EuNi6S8 [R-3, rhombohedral] / r2SCAN / mean Bader charge (Eu): 1.63 e / mean Bader charge (Ni): 0.63 e / mean Bader charge (S): -0.68 e
TiNb3Mn8 [Cm, monoclinic] / r2SCAN / nearest neighbours (Mn–Mn): 2.38 Å / nearest neighbours (Ti–Mn): 2.79 Å / nearest neighbours (Nb–Mn): 2.81 Å
Nb6VMo [I4/mmm, tetragonal] / r2SCAN / unscreened plasma energy of free electrons: 6.48 eV / least unscreened plasma energy over polarisations: 5.79 eV / lowest plasmon: 10.67 eV / plasmonic quality −ε1/ε2 at 633 nm: 0.16 / sunlight absorbed by an opaque piece: 32 % / daylight through a 10 nm film: 19 %
CaCuF6 [P-1, triclinic] / r2SCAN / elastic constant (C11): 88.2 GPa / elastic constant (C12): 25.8 GPa / elastic constant (C13): 31.8 GPa / elastic constant (C22): 70.9 GPa / elastic constant (C23): 42.6 GPa / elastic constant (C33): 81.3 GPa
TmPtSn [P-62m, hexagonal] / r2SCAN / interband ε2 (3 eV): 17 / interband ε2 (5 eV): 8.4
Rh [P63/mmc] / r2SCAN / absorption of a small sphere in water (400 to 700 nm): 6.1 μm²/μm³ / absorption of a small sphere in water (700 to 1350 nm): 1.3 μm²/μm³
TaSeS [R3m, rhombohedral] / r²SCAN+rVV10 / absorption of a small sphere in water (400 to 700 nm): 5.5 μm²/μm³ / absorption of a small sphere in water (700 to 1350 nm): 2.5 μm²/μm³
C11H12Cl2N6O [P-1, triclinic] / r²SCAN+rVV10 shifted to the HSE06 gap / refractive index at long wavelengths: 1.81 / electronic permittivity: 3.28 / refractive index at 589 nm: 1.86 / birefringence at long wavelengths: 0.332 / birefringence at 589 nm: 0.383 / Abbe number: 20
Sc6RhBi2 [P-62m] / r2SCAN (remark: metallic, and in good metals electrons carry most of the heat) / bulk over shear modulus: 1.85 / longitudinal sound speed: 4.52 km/s / transverse sound speed: 2.53 km/s / mean sound speed: 2.82 km/s / Debye temperature: 294 K / minimum lattice thermal conductivity: 0.65 W/(m K)
ScPdPtAu [I-4m2, tetragonal] / r2SCAN / interband ε2 (0.5 eV): 3.3 / interband ε2 (0.75 eV): 5.8 / interband ε2 (1 eV): 14 / interband ε2 (1.25 eV): 18 / interband ε2 (1.5 eV): 26 / interband ε2 (2 eV): 26
YAgTeS [P21, monoclinic] / r²SCAN+rVV10 / bulk over shear modulus: 2.20 / longitudinal sound speed: 4.06 km/s / transverse sound speed: 2.16 km/s / mean sound speed: 2.41 km/s / Debye temperature: 245 K / minimum lattice thermal conductivity: 0.54 W/(m K)
ZnSnF6 (zinc hexafluorostannate) [R-3, rhombohedral] / r²SCAN + SOC / valence spin splitting: 0.00 meV / valence spin splitting coefficient α: 0.00 eV Å / conduction spin splitting: 0.00 meV / conduction spin splitting coefficient α: 0.00 eV Å
Zr2Au3Al [Fmmm] / r2SCAN / states at Fermi level with spin-orbit coupling: 0.51 per eV per atom
Mg2Pt5Sn [Pbam, orthorhombic] / r2SCAN / plasma frequency: 2.67 eV / rms Fermi velocity: 5.86 ×10⁵ m/s / resistivity times mean free path: 42.4 ×10⁻¹⁶ Ω m² / lowest plasma frequency: 2.59 eV / highest plasma frequency: 2.79 eV / resistivity times mean free path along best axis: 39.3 ×10⁻¹⁶ Ω m²
La2Rh3IrGa4 [P-4m2, tetragonal] / r2SCAN / mean Bader basin volume (La): 21.4 Å³ / mean Bader basin volume (Rh): 20.1 Å³ / mean Bader basin volume (Ir): 22.7 Å³ / mean Bader basin volume (Ga): 15.6 Å³
FeTaTe4 [Pmn21, orthorhombic] / r²SCAN+rVV10 / states at Fermi level with spin-orbit coupling: 0.31 per eV per atom
La3NiC4 [C2/m, monoclinic] / r2SCAN / unscreened plasma energy of free electrons: 3.23 eV / least unscreened plasma energy over polarisations: 2.68 eV / lowest plasmon: 13.12 eV / plasmonic quality −ε1/ε2 at 633 nm: 0.46 / sunlight absorbed by an opaque piece: 47 % / daylight through a 10 nm film: 47 %
YSnGe [Cmcm, orthorhombic] / r2SCAN / absorption of a small sphere in water (400 to 700 nm): 15 μm²/μm³ / absorption of a small sphere in water (700 to 1350 nm): 5.7 μm²/μm³
Y5Ta2O12 [C2/m, monoclinic] / r2SCAN / interband ε2 (3 eV): 0.13 / interband ε2 (5 eV): 0.74
Zr2CrPt [P4/mmm, tetragonal] / r2SCAN / log moment slope with log volume: 5.12 / hydrostatic bulk modulus: 138 GPa
ScV4Mn5 [P4/mmm] / r2SCAN / volume: 15 Å³/atom
AgCuPtF6 [P42nm, tetragonal] / r²SCAN+U / volume: 14 Å³/atom
SrS3O10 [P21/c, monoclinic] / r2SCAN / bulk over shear modulus: 1.71 / longitudinal sound speed: 4.04 km/s / transverse sound speed: 2.32 km/s / mean sound speed: 2.58 km/s / Debye temperature: 309 K / minimum lattice thermal conductivity: 0.79 W/(m K)
K3Pb(HF2)F6 [C2/c, monoclinic] / r2SCAN / nearest neighbours (H–F): 1.14 Å / nearest neighbours (Pb–F): 2.07 Å / nearest neighbours (K–F): 2.60 Å